{"compound": "the reaction SiH3* → SiH2* + H* on Si-terminated C49-TiSi2(021) (axes a < c < b)", "method": "optB88-vdW//rev-vdW-DF2", "remark": "not checked against measurements", "ΔE of reaction with adsorbates at infinite separation [eV]": 0.05}
{"compound": "bare Mo(110)", "system": "MoO2Cl2 adsorbed on a full inhibitor layer of thiophene (bound by thiophene → C4H4S*; 2.6 per nm²), 1.54 nm² cell, gas at 10 Pa", "method": "transition-state theory on r²SCAN+rVV10", "remark": "not checked against measurements; with estimated vibrations", "log10 of the equilibrium fractional coverage of the molecular (non-dissociated) precursor state at 400 °C, ignoring its reactions": 0.0}
{"compound": "ion-pair production in the gas phase (e + FeCl(CO)2 → Fe(CO)2⁺ + Cl⁻ + e)", "method": "CCSD(T)//ωB97X-D3(BJ)", "remark": "not checked against measurements; a ground state's spin is unsure", "thermodynamic energy threshold E_thr at 0 K [eV]": 7.12}
{"compound": "2H-molybdenum(IV) sulfide", "space_group": "P6_3/mmc", "system": "interstitial chlorine", "method": "r²SCAN+rVV10 with HSE06 band edges", "remark": "a lower state may be missing", "(-/+) transition level above the valence band [eV]": 0.55, "(-/+) transition level below the conduction band [eV]": 0.93}
{"compound": "polar orthorhombic (Pca21) ZrO2 with N on 1.56% of the anion sites and F on 1.56% of the anion sites", "system": "stress-free, Zr32O62NF cell, single domain, axis 1 the long one and 3 along the polarization as counted from fluorite", "method": "DFT-LDA", "remark": "not checked against measurements", "piezoelectric stress coefficient e33 [C/m2]": -1.61, "piezoelectric stress coefficient e31 [C/m2]": -1.15, "piezoelectric stress coefficient e32 [C/m2]": -1.64, "piezoelectric stress coefficient e15 [C/m2]": -0.19, "piezoelectric stress coefficient e24 [C/m2]": 0.74}
{"compound": "a-HfO2 with a surface OH coverage of 6.7 per nm²", "system": "tetrakis(dimethylamido)hafnium adsorbed on a full inhibitor layer of benzenethiol (bound by PhSH + OH* → C6H5S* + H2O; 4.2 per nm²), less one molecule per cell,, A = 1.19 nm², P = 10 Pa", "method": "transition-state theory on optB88-vdW//r²SCAN+rVV10", "remark": "not checked against measurements; one patch of a glass that a learned potential made; with estimated vibrations", "log10 of the equilibrium fractional coverage of the molecular (non-dissociated) precursor state at 250 °C, ignoring its reactions": -5.0}
{"compound": "(0001) face of beta-Si3N4 carrying 6.0 NH2 and 6.0 NH groups per square nanometer", "system": "etch step (*N)2(*NH)Si(OH) + HF(g) → (*N)(*NH)SiF(OH) + *NH (HF breaking the Si-N back bond (to *N)), A_cell = 1.50 nm²", "method": "HSE06-D3(BJ)//r²SCAN+rVV10 with a CCSD(T) cluster correction", "remark": "r2SCAN+rVV10 missed its lab check on barriers; a higher saddle may lie on the way", "activation energy Ea with respect to the adsorbed reactant state [eV]": 2.13, "transition-state energy relative to the separated reactants [eV]": 1.47, "back-reaction barrier [eV]": 1.25}
{"compound": "Si-O• near SiO2/Si(110) (model 2)", "system": "z = 3.6 Å into amorphous SiO2, with z = 0 at interface 2", "method": "HSE06 hybrid DFT", "remark": "one site in one model", "M_tot (spin) for charge state -1 [μ_B]": 0.00, "shortest bond length of the O atom, to Si, charge state -1 [Å]": 1.529, "net atomic charge on the O atom from IAO population analysis, charge state -1 [e]": -1.02}
{"compound": "H-atom loss on electron ionization of gaseous H2CS (products: HCS⁺ + H + 2 e⁻)", "method": "CCSD(T)//ωB97X-D3(BJ)", "remark": "not checked against measurements", "thermodynamic energy threshold E_thr at 0 K [eV]": 11.47}
{"compound": "Si(001)-(2×1)-Cl surface with the in-plane lattice strained −3.0% from its unstrained value", "system": "reaction SiCl2(g) + Cl* → SiCl3* (insertion in a surface bond) at a surface Si atom, in-plane supercell area 2.22 nm²", "method": "transition-state theory on ωB97M-V//r²SCAN+rVV10", "remark": "not checked against measurements", "log10(rate/s⁻¹) per free site from the gas at 1 Torr, 400 °C": -2.0, "log10(rate/s⁻¹) per free site from the gas at 1 Torr, 600 °C": -1.2, "log10(rate/s⁻¹) per free site from the gas at 1 Torr, 800 °C": -0.7, "log10(rate/s⁻¹) per free site from the gas at 1 Torr, 1000 °C": -0.3, "log k (base 10, s⁻¹) referenced to the adsorbed state, T = 400 °C": 6.6, "log k (base 10, s⁻¹) referenced to the adsorbed state, T = 600 °C": 7.7}
{"compound": "clean TiN (100) facet", "system": "reaction MoO2Cl2 → MoO2Cl* + Cl* at a full inhibitor layer of pivalic acid (bound by tBuCOOH → C5H9O2* + ½ H2; 3.9 per nm²), A = 1.78 nm², P = 10 Pa", "method": "transition-state theory on optB88-vdW//r²SCAN+rVV10", "remark": "not checked against measurements; a product has no bond to the surface, and might desorb; its electronic state is in doubt; the reference layer relaxed to a lower form; with estimated vibrations", "log10(k_rev/s⁻¹) at 400 °C": 7.6}
{"compound": "gas-phase reaction NbCl3 → NbCl2 + Cl", "method": "PBE0-D3(BJ)", "Nb-Cl bond length to the leaving ligand in the reactant [Å]": 2.283, "cumulative Wiberg-Mayer bond order of the leaving ligand to the remaining fragment": 1.01, "inverse compliance constant of the breaking bond [N/m]": 211, "net Bader charge on the leaving group in the reactant [e]": -0.58, "electronic dissociation energy to frozen fragments [kJ mol⁻¹]": 439}
{"compound": "substitutional N atom in the topmost atomic layer of the stepped Rh(211) surface", "system": "relaxed N position: off-site", "method": "RPBE on rescaled rev-vdW-DF2 geometries", "remark": "the same calculation in rev-vdW-DF2 missed its lab check on pure metals; metastable, as the impurity lies lower away from the site", "substitution energy E_sub with NH3 gas minus 3/2 H2 as the N reservoir and solid Rh as the Rh reservoir [eV]": 1.17, "E_segr from a like site at 4.5 Å depth to this site (negative if exothermic) [eV]": -2.54}
{"compound": "reaction Cu(P(CH3)3)(acac)* + H* → Cu(P(CH3)3)* + Hacac* on Cu(111)", "system": "Hacac: acetylacetone (enol), acac: acetylacetonate", "method": "harmonic transition-state theory on optB88-vdW//rev-vdW-DF2", "remark": "the same calculation in rev-vdW-DF2 missed its lab check on barriers; the path may rise further; only an estimate, as no saddle converged", "log10 of the forward reaction rate per site in s⁻¹ at unit coverages and 200 °C": 4.1, "log10 of the forward reaction rate per site in s⁻¹ at unit coverages and 300 °C": 5.8, "log10 of the forward reaction rate per site in s⁻¹ at unit coverages and 400 °C": 7.0, "lg(k_rev/s⁻¹) at 300 °C, site-normalised, unit coverages": 7.9}
{"compound": "hydroxylated α-Al2O3(0001) slab carrying 15.3 bridging OH groups per square nanometer of surface", "system": "C atom (bonded to 3 H and Al; one of 3 alike) of intact adsorbed AlMe3, adsorbate coverage of 0.73 per nm²", "method": "r²SCAN ΔSCF on r²SCAN+rVV10 geometries", "remark": "not checked against measurements", "C 1s core-level shift (CLS) referenced to C coordinated by 3 H and Al in the free AlMe3 molecule [eV]": -1.81, "initial-state shift ΔE_init(C 1s) relative to C bonded to 3 H and Al in a free AlMe3 molecule [eV]": -0.88, "final-state (screening) part of the C 1s shift (relative to C bonded to 3 H and Al in gaseous AlMe3) [eV]": -0.93}
{"compound": "wurtzite AlN", "space_group": "P63mc", "system": "Li on Al's site, charge -2, no free-carrier scattering, 1e20 defects/cm³, averaged over directions", "method": "PBEsol (partly with r²SCAN force constants) + T-matrix and Boltzmann transport", "remark": "the same calculation in r2SCAN missed its lab check on dopants that give free carriers; the defect's scattering is probably a little low", "300 K lattice thermal conductivity with phonon MFPs boundary-limited to 20 nm [W/m-K]": 29.7, "300 K lattice thermal conductivity with phonon MFPs boundary-limited to 100 nm [W/m-K]": 68.1, "300 K lattice thermal conductivity with phonon MFPs boundary-limited to 1000 nm [W/m-K]": 130}
{"compound": "gas-phase reaction OsO2 → OsO + O", "method": "a collision-limit estimate on CCSD(T)//PBE0-D3(BJ)", "remark": "not checked against measurements; spin-orbit coupling is treated only roughly; a ground state's spin is unsure; a large T1 diagnostic; the program warned about an electronic state", "log10 of an upper bound on the high-pressure rate constant in s⁻¹ at 200 °C": -57.9, "log10 of an upper bound on the high-pressure rate constant in s⁻¹ at 300 °C": -44.9, "log10 of an upper bound on the high-pressure rate constant in s⁻¹ at 400 °C": -35.8}
{"compound": "Co at the (10-12)[1-210] symmetric tilt grain boundary in hcp Ru", "system": "one solute atom per 0.69 nm²", "method": "RPBE", "remark": "only its sign in r2SCAN was checked against measurements", "Rice-Wang change in work of separation per solute atom, solute at its most stable site on either fracture surface (negative if embrittling) [eV]": 0.18}
{"compound": "amorphous Ga-Zn oxide (Ga:Zn = 1:1)", "system": "O atom (bonded to 2 Ga and 2 Zn; 2.92 Å from the defect) at an O vacancy holding one H (charge +1; as H on metal; the missing O was bonded to 1 Ga and 3 Zn; nearest metals Zn at 1.7 Å, Zn at 1.8 Å, Zn at 2.6 Å, Ga at 3.2 Å and Ga at 3.2 Å)", "method": "r2SCAN meta-GGA", "remark": "such values missed their lab check; a learned potential made the glass; includes a lasting rearrangement of the glass", "¹⁷O quadrupolar coupling constant C_Q [MHz]": 2.45, "quadrupolar asymmetry": 0.32}
{"compound": "CuAu-ordered GaAlAs2", "space_group": "P-4m2", "system": "B on As's site, an ordered alloy", "method": "HSE06 hybrid DFT", "remark": "may be too deep", "acceptor ionization energy (-/0) [eV]": 0.27, "(-/0) acceptor level below the conduction band [eV]": 1.57, "(2-/-) double acceptor level above the valence band [eV]": 0.56, "(2-/-) double acceptor level below the conduction band [eV]": 1.29}
{"compound": "low-density amorphous structure of InGaZnO4 at 5.24 grams per cubic centimetre", "system": "In atom (bonded to 6 O; to 5 O without the defect; 2.65 Å from the defect) at interstitial H (charge -1; as a hydroxyl; nearest metals Zn at 2.5 Å, In at 2.7 Å, In at 2.9 Å, Zn at 3.0 Å and In at 3.4 Å)", "method": "r2SCAN meta-GGA", "remark": "not checked against measurements; a learned potential made the glass; the structure isn't a minimum in HSE06; it may ionize in a larger cell; metals trap two of the electrons, and in HSE06 such forms are almost never as stable as charge +1; without the cell's charged background, about 0.2 eV higher per unit of positive charge; with the core hole its sign may differ", "In 1s binding energy shift in the initial-state approximation, relative to the In mean in the pristine film [eV]": -0.59, "initial-state In 1s core-level binding energy shift relative to the same atom in the defect-free structure [eV]": -0.56}
{"compound": "non-crystalline In–Ga–Zn oxide with [In]:[Ga]:[Zn] = 1:1:2", "system": "O atom (neighbours Ga at 1.86 Å (which has 4 O), Zn at 2.02 Å (4 O), Zn at 2.10 Å (4 O), In at 2.34 Å (5 O); 2.66 Å from the defect) at interstitial H (charge -1; as H on metal; nearest metals Ga at 1.7 Å, In at 1.9 Å, Zn at 2.7 Å, In at 3.1 Å and Zn at 3.2 Å)", "method": "LAK on r²SCAN geometries", "remark": "such values missed their lab check; a learned potential made the glass; usually not the lowest form at this charge; the sign means little, as η is near 1", "¹⁷O quadrupolar coupling constant C_Q [MHz]": 2.05, "quadrupolar asymmetry": 0.80}
{"compound": "adsorbed Ru cluster of 3 atoms on alpha-cristobalite SiO2 (101) having 4.9 Si-CH3 terminations per nm²", "system": "most favorable adsorption geometry found, cluster unreacted with the surface", "method": "rev-vdW-DF2", "remark": "the same calculation in r2SCAN+rVV10 missed its lab check; may include a change of the surface itself; rests on an intact structure that is metastable against reacting with the surface", "energy cost of splitting off one atom as an isolated adatom [eV]": 3.51}
{"compound": "rock salt AlN with Sc on 20.8% of the cation sites", "system": "stress-free, one quasi-random Al38Sc10N48 cell", "method": "r²SCAN+rVV10", "remark": "this method missed its lab check", "ΔE relative to wurtzite [meV per formula unit]": 180.4}
{"compound": "gas-phase reaction Sn(OtBu)4 + H2S → Sn(OtBu)3(SH) + tBuOH", "method": "transition-state theory on ωB97M-V//PBE0-D3(BJ)", "remark": "not checked against measurements; the barrier from the reactants' complex may be much higher", "common logarithm of the pseudo-unimolecular rate constant in s⁻¹ at 200 °C with the co-reactant at 100 Pa": -1.7, "common logarithm of the pseudo-unimolecular rate constant in s⁻¹ at 300 °C with the co-reactant at 100 Pa": -1.0, "common logarithm of the pseudo-unimolecular rate constant in s⁻¹ at 400 °C with the co-reactant at 100 Pa": -0.5}
{"compound": "p(2×2) asymmetric-dimer structure of clean Si0.5Ge0.5(100)", "system": "reaction Si2H6 → SiH2(SiH3)* + H*, in-plane cell area 1.22 nm²", "method": "rev-vdW-DF2//r²SCAN+rVV10", "remark": "r2SCAN+rVV10 missed its lab check on barriers; a lower path may exist; one random arrangement of the alloy", "reaction barrier from the adsorbed state [eV]": 0.27, "transition-state energy relative to the separated reactants [eV]": -0.26}
{"compound": "silicon carbide (SiC)", "space_group": "P6_3mc", "system": "interstitial copper atom at a (0001) fault with stacking sequence (4,1), 4H polytype, Zhdanov notation read toward the Si face, charge state +1, relative to its most stable bulk site on the lower-energy side of the polar fault", "method": "PBEsol on rescaled r²SCAN geometries (VASP)", "remark": "not checked against measurements; uncertain by about 0.005 eV from the potential step across the fault", "relative energy of the site coordinated by 4 C, 1.0 Å from the fault centre towards the anion-terminated face [eV]": 0.050, "relative energy of the site coordinated by 4 C, 3.5 Å from the fault centre towards the anion-terminated face [eV]": 0.005}
{"compound": "third transition state in the aqueous cleavage of the Si-N bond of Si(NH2)F2-NH2 (a cluster model of silicon nitride) by acid hydrolysis with H3O⁺", "system": "3 further explicit waters, etchant at 1 mol/L, associative path; at this point: H transfer", "method": "B3LYP-D4/C-PCM", "length of the Si–N bond to the leaving group [Å]": 1.774, "unsigned wavenumber of the imaginary mode [cm⁻¹]": 650}
{"compound": "Al(CH3CH(CH2)CH3)(CH3CH(CH3)O) adsorbed on Al-terminated γ-TiAl(110)", "method": "r²SCAN+rVV10//rev-vdW-DF2", "remark": "the same calculation in rev-vdW-DF2 missed its lab check; the slab's lower magnetic state isn't used", "reaction energy to form it from solid aluminum and gaseous CH4, H2O and H2 [eV]": 2.34}
{"compound": "gaseous IrH2⁺", "system": "triplet, cation of: iridium dihydride", "method": "ωB97X-D3(BJ)", "Ir(center)–H(ligand) distance [Å]": 1.542, "H–Ir–H interatomic angle [deg]": 66}
{"compound": "Rh3Te4", "space_group": "C2/m", "system": "relaxed using the r2SCAN functional, b the shortest axis and a the longest", "method": "r2SCAN meta-GGA", "average Fermi velocity [×10⁵ m/s]": 5.48}
{"compound": "unsupported 3-cation-layer Hf0.5Zr0.5O2 (011) slab cleaved from the antipolar Pbca phase", "system": "indexed with a = 10.0 Å, b = 5.2 Å, c = 5.1 Å, alternating Hf/Zr layers, no adsorbates", "method": "one-shot HSE06 on r²SCAN+rVV10 orbitals and geometries", "remark": "not checked against measurements", "parent-crystal ΔE vs. bulk monoclinic (P21/c) [meV per cation]": 54.8}